{"formula": "Ga₅PAs₄", "sg": "I-4m2", "xc": "GGA-PBEsol", "C13 [GPa]": 51.28, "C33 [GPa]": 113.9, "C44 [GPa]": 56.92, "Poisson's ratio (Voigt–Reuss–Hill average)": 0.242, "empirical-model Hv [GPa]": 6.802, "longitudinal wave speed c_L in a polycrystal [km s⁻¹]": 5.093}
{"formula": "potassium thallium sulfide (KTlS)", "sg": "P3m1", "xc": "GGA-PBEsol", "C13 [GPa]": 12.59, "C33 [GPa]": 27.81, "C44 [GPa]": 9.19, "Poisson's ratio (Voigt–Reuss–Hill average)": 0.293, "longitudinal wave speed c_L in a polycrystal [km s⁻¹]": 2.443, "aggregate shear-wave velocity V_S [km s⁻¹]": 1.322}
{"formula": "B₂NP", "sg": "P-4m2", "xc": "HSE06", "C13 [GPa]": 124.5, "C33 [GPa]": 508.6, "C44 [GPa]": 251.0, "Poisson's ratio (Voigt–Reuss–Hill average)": 0.149, "empirical-model Hv [GPa]": 34.18, "longitudinal wave speed c_L in a polycrystal [km s⁻¹]": 12.99}
{"formula": "HfPdAl2", "sg": "P4/mmm", "xc": "HSE06", "C13 [GPa]": 96.25, "C33 [GPa]": 189.4, "C44 [GPa]": 92.61, "Poisson's ratio (Voigt–Reuss–Hill average)": 0.277, "longitudinal wave speed c_L in a polycrystal [km s⁻¹]": 5.180, "aggregate shear-wave velocity V_S [km s⁻¹]": 2.876}